## tetragonal W2Nb5 (space group I4/mmm), (100) facet, thickness t = 4.8 Å
r2SCAN results
work function: 3.55 eV